Computed values

Al$_{2}$SeS (space group R3m, No. 160) by PBEsol+D3 => enthalpy of formation -0.78 eV/atom
CaNi$_{5}$ (space group P6/mmm, No. 191) by PET-OMat-S (machine-learned potential) => enthalpy of formation -0.11 eV/atom
Hf$_{3}$C$_{2}$ (space group P6$_{3}$/mmc, No. 194) by PET-MAD-S 1.6 (machine-learned potential) => enthalpy of formation -0.80 eV/atom
Pb$_{2}$Ge$_{2}$Se$_{3}$Te$_{3}$ (space group Cm, No. 8) by AM05 (remark: doubtful: it includes the strain energy of another functional's geometry) => enthalpy of formation -0.14 eV/atom
Na$_{2}$AgAl$_{3}$O$_{6}$ (space group C2/m, No. 12), ordering with C2/m symmetry, 56% of pairs unlike by PBEsol => enthalpy of formation -2.33 eV/atom
GaInBAs3 (space group P63mc) by PBE+D3(BJ) => enthalpy of formation 0.24 eV/atom
In2Ga2P3Sb (space group P3m1) by PET-OMat-S (machine-learned potential) (remark: doubtful: it includes the strain energy of another functional's geometry) => enthalpy of formation -0.17 eV/atom
NbTiS$_{4}$ (space group Pmn2$_{1}$, No. 31) by PBEsol => enthalpy of formation -1.11 eV/atom
cubic Laves phase ScAl$_{2}$ by PET-OMat-S (machine-learned potential) => enthalpy of formation -0.50 eV/atom; vs measured: formation enthalpy -141.6 kJ/mol (reaction calorimetry)
Au4InAs (space group F-43m) by PBEsol => enthalpy of formation 0.11 eV/atom
ZrTiGe$_{2}$ (space group P-6m2, No. 187), initial symmetry P-6m2 by vdW-DF-cx => enthalpy of formation -0.64 eV/atom
HfNbTi2O8 (space group Cmmm) by r²SCAN => enthalpy of formation -3.27 eV/atom
cubic Hg4ScY3 (space group Im-3m) by LDA => enthalpy of formation -0.62 eV/atom
In$_{3}$Ga$_{2}$AlSb$_{6}$ (space group P3m1, No. 156) by PBEsol => enthalpy of formation -0.06 eV/atom
Hf$_{2}$TaC$_{3}$ (space group C2/m, No. 12), ordering with C2/m symmetry, 50% of pairs unlike by LDA (remark: doubtful: it includes the strain energy of another functional's geometry) => enthalpy of formation -1.00 eV/atom
EuZnAlP$_{2}$ (space group P2$_{1}$/m, No. 11) by PBE => enthalpy of formation -0.71 eV/atom
La$_{3}$ScAg$_{4}$ (space group Im-3m, No. 229) by PET-OMat-S (machine-learned potential) => enthalpy of formation -0.22 eV/atom
Ge$_{4}$S$_{5}$Se$_{2}$Te (space group Cm, No. 8) by PET-OMat-S (machine-learned potential) => enthalpy of formation -0.12 eV/atom
Ga$_{2}$B$_{3}$N$_{3}$Sb$_{2}$ (space group Cm, No. 8) by PET-MAD-S 1.6 (machine-learned potential) => enthalpy of formation 0.02 eV/atom
CuAlO2 (space group P4mm) by r²SCAN (remark: doubtful: it includes the strain energy of another functional's geometry) => enthalpy of formation -1.44 eV/atom
CoCuAl$_{2}$ (space group P4/mmm, No. 123) by PBE (remark: doubtful: it includes the strain energy of another functional's geometry) => enthalpy of formation -0.39 eV/atom
YInN2 (space group Cmmm) by PET-OMat-S (machine-learned potential) => enthalpy of formation -0.76 eV/atom
KScSn$_{2}$O$_{6}$ (space group P4/mmm, No. 123) by PBE => enthalpy of formation -1.81 eV/atom
YIn$_{2}$GaO$_{6}$ (space group P-6m2, No. 187) by MACE-MPA-0 (machine-learned potential) => enthalpy of formation -2.17 eV/atom